Calculated properties

According to DFT-r2SCAN, YNiCu₂Zn in #44 has a reflectance (450 nm) of 57 %, a reflectance (550 nm) of 61 %, a reflectance (633 nm) of 63 % and a reflectance (650 nm) of 64 %. According to r²SCAN+rVV10, C₁₂H₁₉NOZn in #2 has a mean electron mass of 8.50 m_e. At the r²SCAN+U level, Cs₂UBr₂Cl₄ in #139 shows a nearest neighbours (U–Cl) of 2.62 Å, a nearest neighbours (U–Br) of 2.82 Å and a nearest neighbours (Cs–Br) of 3.84 Å. According to DFT-r2SCAN, Nb₅GaSi₂ in #140 has a plasma frequency of 2.66 eV, a rms Fermi velocity of 4.02 ×10⁵ m/s, a resistivity times mean free path of 29.3 ×10⁻¹⁶ Ω m², a lowest plasma frequency of 2.57 eV, a highest plasma frequency of 2.83 eV and a resistivity times mean free path along best axis of 26.3 ×10⁻¹⁶ Ω m². According to DFT-r2SCAN, Na4ZnP6O18·6H2O in P-1 has a hole mass (at 5° from a) of 14 m_e. According to r²SCAN+rVV10, Y₆RhTe₂ in #189 has a states at the Fermi level of 0.78 per eV per atom. According to DFT-r2SCAN, Fe2Rh5Cu in I4/mmm has an interband ε2 (0.5 eV) of 130, an interband ε2 (0.75 eV) of 89, an interband ε2 (1 eV) of 62, an interband ε2 (1.25 eV) of 55, an interband ε2 (1.5 eV) of 45 and an interband ε2 (2 eV) of 35. According to DFT-r2SCAN, Y6Se2S3 in R-3m has an energy of formation of -2.0 eV/atom. At the r²SCAN+U level, Rb₄U₃PuO₁₂ in #12 shows a sizes of spin moments (with spin-orbit coupling, Pu) of 3.40 μB. At the DFT-r2SCAN level, ScAgAuAl in #216 shows a states at Fermi level with spin-orbit coupling of 0.39 per eV per atom. According to r²SCAN+rVV10, SrPd₂Bi in #166 has a field gradient Vzz (Sr) of -5.62 ×10²¹ V/m², a field gradient's asymmetry (Sr) of 0.00, a quadrupole coupling size (Sr) of 41.5 MHz, a highest NQR line (Sr) of 6.91 MHz, a field gradient Vzz (Pd) of 8.58 ×10²¹ V/m² and a field gradient's asymmetry (Pd) of 0.00. At the DFT-r2SCAN level, Pb2BrF3 in C2/m shows a nearest neighbours (Pb–F) of 2.29 Å and a nearest neighbours (Pb–Br) of 3.27 Å.